Calculated properties

Re2TaAl5Ti (Cm)
functional: DFT-r2SCAN
mean bond length between the Re site and its 8 nearest neighbours: 2.673 Å